First-principles data

According to r2SCAN molecular dynamics, one impact of a neutral 8 eV He atom on bare (100) face of W (incident along the normal, on a line that passes 1.08 Å from W at the top and 1.44 Å from W 1.5 Å below the top, slab at 0 K, at the moment of the greatest force on the projectile) (remark: one trajectory, not a mean) has a force acting on the projectile of 16.5 eV/Å, a distance between the projectile and the nearest W atom of 1.40 Å, a projectile depth d below the host's uppermost atom (d < 0 above it) of -0.76 Å and an Ek(projectile) of 3.47 eV. At the r2SCAN molecular dynamics level, one impact of a neutral 14.3 eV Xe atom on bare (111) face of Pt (at peak projectile force in an impact at 45° to the surface normal on a slab at 0 K, incoming line at perpendicular distances of 1.17 and 1.94 Å from two uppermost Pt atoms) (remark: one trajectory, not a mean) shows a force acting on the projectile of 23.0 eV/Å, a distance between the projectile and the nearest Pt atom of 2.00 Å, a projectile depth d below the host's uppermost atom (d < 0 above it) of -1.72 Å and an Ek(projectile) of 7.05 eV. According to r2SCAN molecular dynamics, one impact of a neutral 25 eV F atom on fluorinated monoclinic HfO₂(1̄11) at a coverage of 18.3 F nm⁻² (incident along the normal, on a line that passes 1.14 Å from F 1.0 Å above the top and 1.30 Å from Hf 0.5 Å below the top, slab at 0 K, at the moment of the greatest force on the projectile) (remark: one trajectory, not a mean) has a force acting on the projectile of 19.7 eV/Å, a distance between the projectile and the nearest O atom of 1.35 Å, a projectile depth d below the host's uppermost atom (d < 0 above it) of 1.19 Å and an Ek(projectile) of 5.00 eV. At the r2SCAN molecular dynamics level, one impact of a neutral 35 eV Ar atom on bare Si(100), with buckled dimers (p(2×2)) (incident along the normal, on a line that passes 1.79 Å from Si at the top and 0.84 Å from Si 1.4 Å below the top, slab at 0 K, at the moment of the greatest force on the projectile) (remark: one trajectory, not a mean) shows a force acting on the projectile of 26.7 eV/Å, a distance between the projectile and the nearest Si atom of 1.62 Å, a projectile depth d below the host's uppermost atom (d < 0 above it) of 0.41 Å and an Ek(projectile) of 18.88 eV.